Simulation summary

crystal	symmetry	functional	result
monoclinic Ge4 Ni3 Sc4	C2/m, monoclinic	r2SCAN	energy of formation -0.79 eV/atom
orthorhombic Lu2 O5 Sr1 Zn1	Cmcm, orthorhombic	r2SCAN	computed band gap 3.69 eV